Calculated properties

| Formula | Space group | Case | Method | Result |
|---|---|---|---|---|
| ordered Hf0.5Zr1.5N | P-3m1, trigonal | - | DFT (PBEsol) | net magnetic moment 0.00 μB/atom |
| Si2ON2 | Cmc2_1, orthorhombic | - | r2SCANh | computed band gap 6.44 eV |
| LiAlTeSe | Pna2_1, orthorhombic | (010) surface | r2SCAN+rVV10 | semilocal ionisation energy 6.15 eV; semilocal electron affinity 2.98 eV |
| Cu2CdSnSe3S | Cm | - | hybrid DFT (HSE06) | computed least direct gap 0.74 eV; computed band gap with spin-orbit coupling 0.68 eV |